PBEsol on HSE06 geometries run on wurtzite aluminum nitride, Pt_Al defect, charge +2, spin 1/2, about Cs symmetry, nucleus: Al with 4 N at 1.85 to 1.94 Å, 2.97 Å from the atom with the most spin, mean of 2 alike (remark: the isotropic part lacks core polarization) finished: isotropic ²⁷Al hyperfine coupling a = -3.81 MHz, axial ²⁷Al hyperfine coupling b (A∥ = a + 2b) = 0.41 MHz